Computed values

r2SCAN+rVV10, quasi-harmonic to first order run on Al2MgS4 (I-4) finished: thermodynamic Gruneisen parameter γth at room temperature from the r2SCAN meta-GGA = 0.55, r2SCAN thermal pressure coefficient at room temperature = 0.87 MPa/K